L12 TaRh3 (space group Pm-3m) by DFT-r2SCAN -> unit-cell parameter a 3.864 angstrom, D_calc 14.10 g/cm^3, mean NN distance 2.732 angstrom, minimum first-shell distance around Ta 2.732 angstrom, longest Ta–X distance (X = first-shell neighbor) 2.732 angstrom [measured: a = 3.86 Å (L1_2)]
orthorhombic HgSnSe (mercury tin selenide) (space group Cmme), under 3 GPa by DFT-r2SCAN -> electronic DOS in a window of about ±0.2 eV centered on the Fermi energy 0.126 states/eV per atom